DFT results

At the DD-r²SCANH with spin-orbit coupling level, Cd2GaF7 (space group C2/m) shows a computed band-gap energy of 8.43 eV.

At the DFT (r2SCAN) level, HfGeO4 (space group Cmmm) (temperature: 300) shows a r2SCAN-BTE phonon thermal conductivity at 300 K, maximised over all directions of 25.13 W/(m·K), a r2SCAN-BTE orientationally averaged lattice thermal conductivity at 300 K in the isotopically pure limit of 21.16 W/(m·K), a four-phonon contribution to the total scattering rate of heat-carrying phonons at 300 K (BTE, r2SCAN) of 4.1 %, a phonon mean free path at 50% cumulative lattice thermal conductivity at 300 K (BTE, r2SCAN) of 51.4 nm, a lattice contribution to the thermal conductivity along a at 300 K (Boltzmann transport, r2SCAN functional) of 16.79 W/(m·K) and a lattice thermal conductivity along the b axis at 300 K (BTE, r2SCAN) of 20.95 W/(m·K).

At the HSE06 with independent particles level, LuBi3O6 (space group R-3) (wavelength: 193) shows a linear absorption coefficient at a wavelength of 193 nm from HSE06 hybrid-functional bands of 81.56 per μm, an independent-particle optical dielectric constant from the HSE06 band structure of 4.84 and an Abbe number ν_d calculated with HSE06 bands of 17.9.

At the Boltzmann equation in the hybrid HSE06 level, TlCdSbS3 (space group Pmn21) (temperature: 300) shows a mean phonon thermal conductivity at 300 K from Boltzmann transport with the HSE06 hybrid functional of 0.42 W/(m·K), a min. principal κ_L (300 K, BTE, HSE06) of 0.32 W/(m·K), a HSE06 Boltzmann-transport lattice thermal conductivity anisotropy (highest/lowest direction) at 300 K of 1.64, a mean fractional phonon linewidth ⟨Γ/ω⟩ at T = 300 K from HSE06 of 5.5 % and a relative coherence contribution to the lattice thermal conductivity at 300 K (HSE06) of 32 %.

At the DFT (r2SCAN) level, the (103) surface of CuZn2GaTe4 (space group I-4) shows a surface energy σ of 0.44 J m-2.

At the DFT (r2SCAN) level, BaSrScTaO6 (space group F-43m) shows an atomic volume of 13.6 Å³ per atom.

According to DFT (r2SCAN), half-Heusler TiCoAs (space group F-43m) has a calculated density of 7.00 g/cm³, an energy above the lowest-energy combination of other phases of -153 meV atom⁻¹ and an E_coh of 4.95 eV/atom.

According to DFT (r2SCAN), the FeGa2Al(101) surface (space group P-421m) (without spin polarization) (remark: may be polar) has a surface energy σ of 1.73 J m-2.

According to DFT (r2SCAN), Li3Cu12Si4 (space group I-43d) has a calculated density of 6.68 g/cm³, an energy above the lowest-energy combination of other phases of 35 meV atom⁻¹, an E_coh of 3.83 eV/atom and a N(E_F) of 0.23 per eV per atom.

According to DFT (r2SCAN), Mo4O7F (space group P1) has an incompressibility of 240 GPa.

According to DFT (r2SCAN), Ca3Ti2O7 (space group Pnma) has a net spin moment of 0.00 Bohr magnetons per atom.

According to hybrid DFT (HSE06), Ca4ZnAl2Si3Te2 (space group R3m) has a calculated density of 3.46 g/cm³ and an energy above the lowest-energy combination of other phases of 45 meV atom⁻¹.